DFT results

formula & space group & case & method & remark & result \\
\hline
marcasite-type CoSb$_2$ & - & r2SCAN structure, axes c < a < b & PBEsol & - & mean Fermi velocity 4.72 ×10⁵ m/s \\
short-circuited W(110)/wurtzite AlN(0001)/W(110) capacitor & - & 6 cation planes thick, bcc W strained to fit the film, abrupt single-domain model & PBEsol on r2SCAN+rVV10 geometries & not checked against measurements; the film is so thin that its interfaces distort its middle & out-of-plane electric field in the film (negative if it opposes the polarization) 6.7 MV/cm \\
Au & Fm$\bar{3}$m, cubic & Y_Au at the unstable stacking fault along the 1/6[11$\bar{2}$] slip path on (111) & r2SCAN & not checked against measurements & segregation energy (on the site nearest the fault plane, negative if bound) -0.084 eV; change in the fault energy per 1% of sites (estimated for a dilute random solution) -1.3 mJ/m² \\
amorphous MoO$_3$, OH coverage 4.1 nm⁻² (native MoOx model) & - & reaction O-H* + MoO2(acac)2 → O-MoO2(acac)* + Hacac (MoO2(acac)2 = bis(acetylacetonato)dioxomolybdenum), 1.46 nm² cell & r2SCAN+rVV10 & not checked against measurements; a structure isn't fully relaxed; one patch of a glass that a learned potential made & reaction energy (from the separated reactants to the separated products) -0.60 eV; desorption energy of the gaseous product 0.52 eV \\
Ga$_2$Se$_3$ (monolayer, structure type α-In$_2$Se$_3$) & - & at -4% biaxial strain, uniform polarization reversal at fixed lattice, starting with the fourfold metal below and sixfold above, s is the path length over all atoms & r2SCAN+rVV10 & not checked against measurements & energy relative to the start at s = 2.01 Å 102.8 meV per 5-atom cell; energy relative to the start at s = 2.23 Å 102.6 meV per 5-atom cell \\
Si-terminated IrSi(011) slab (axes b < a < c) carrying adsorbed CHCC & - & - & r2SCAN+rVV10//rev-vdW-DF2 & the same calculation in rev-vdW-DF2 missed its lab check & formation energy (against CH4(g) and H2(g)) 5.62 eV \\
amorphous SiO2 with 4.1 OH per nm² & - & reaction [C2H2O2]H* + RuO4 → [C2H2O2]ORuO2(OH)* at a full inhibitor layer of acetic acid (bound by AcOH + OH* → C2H3O2* + H2O; 3.4 per nm²), less one molecule per cell,, 1.45 nm² cell & rev-vdW-DF2//r2SCAN+rVV10 & not checked against measurements; one patch of a glass that a learned potential made; the slab has a lower form & transition-state energy (relative to the separated reactants) 0.87 eV; activation barrier (from the adsorbed state) 1.24 eV; reaction energy (from the separated reactants to the adsorbed products) -0.85 eV \\
AlCl3 adsorbed on bare Rh(111) & - & coverage 1.01 per nm², reacted: split into AlCl2 (on Rh) and Cl (on Rh), 1 Al-Cl bond opened & r2SCAN+rVV10 & this method missed its lab check; counts from the monomer, though the vapour can be largely dimers; other products may be lower & reactive adsorption energy from the gas (negative if exothermic) -2.63 eV \\
tetragonal (P42/nmc) ZrO2 with Sc on 6.25% of the cation sites and compensating vacancies on 1.56% of the O sites & - & clamped to the polar phase's (111) plane at -2% biaxial strain, in its own lowest orientation, one quasi-random Zr30Sc2O63 cell & r2SCAN & the same calculation in r2SCAN+rVV10 missed its lab check & energy relative to the polar Pca21 film -8.5 meV per formula unit \\
Te-substituted Si$_3$Ge (P-4m2, 6.25% of Ge atoms replaced, dopant density 7.5×10²⁰ cm⁻³) & - & ordered alloy, periodic array of neutral dopants, at the undoped r2SCAN lattice, no spin-orbit coupling & LAK on r2SCAN geometries & not checked against measurements & Fermi level above the conduction band edge (undoped host with as many electrons in rigid bands) 0.499 eV; density of states at the Fermi level (undoped host with as many electrons in rigid bands) 7.3e+21 per eV per cm³ \\
NH$_3$ on clean Al(111) & - & coverage 0.91 per nm², intact & RPA@PBEsol//r2SCAN+rVV10 & not checked against measurements & adsorption energy (negative if bound) -0.62 eV \\
TaSi$_2$ & P6$_2$22, hexagonal & Si-site P (P$_{\mathrm{Si}}$) & r2SCAN & - & relaxation volume (243-site supercell) -1.2 Å³; distance from the defect atom to the nearest Ta atom 2.56 Å; Bader charge of the P defect atom -1.05 e \\
F at the asymmetric 52.2° grain boundary (3 -4 0)/(2 -11 10) (Σ75) in CsCl-type RuAl & - & lowest arrangement found, 3.0 solute atoms per nm² & r2SCAN + Landauer transport & this method missed its lab check on pure metals' clean boundaries; the solute changed the boundary's structure; without spin, though a magnetic state lies lower & specific resistance added to the clean boundary's 0.72 fΩ m²; specific resistance 2.06 fΩ m²; mean electron reflection probability (incident from the (3 -4 0) grain) 73.6 %; mean electron reflection probability (incident from the (2 -11 10) grain) 73.7 %; Landauer conductance per area 0.3579 ×10¹⁵ S/m² \\
wurtzite Ga$_{0.75}$Sc$_{0.25}$N alloyed with In at 8.33% of the cation sites & - & stress-free, one quasi-random Ga32Sc12In4N48 cell, uniform polarization reversal through the layered hexagonal structure & r2SCAN+rVV10 & - & mean travel of the anions relative to the cations 1.226 Å; effective charge of an anion over its travel -3.00 e \\
wurtzite AlN co-doped with Ca (25% of cation sites) and Ti (25% of cation sites) & - & stress-free, one quasi-random Al24Ca12Ti12N48 cell & r2SCAN+rVV10 & this method missed its lab check & optical permittivity perpendicular to c 5.49; optical permittivity along c 5.61 \\
bixbyite In$_2$O$_3$ & Ia$\bar{3}$, cubic & defect pair of a H interstitial and a native O interstitial (H$_{\mathrm{i}}$–O$_{\mathrm{i}}$), charge 0, spin 1/2, about C1 symmetry, nucleus: In with 7 O at 2.16 to 2.39 Å and 1 H at 2.43 Å, 2.18 Å from the atom with the most spin & r2SCAN on HSE06 geometries & this charge is never the stable one; the isotropic part lacks core polarization & isotropic ¹¹⁵In hyperfine coupling a -145 MHz; axial ¹¹⁵In hyperfine coupling b (A∥ = a + 2b) 3.20 MHz \\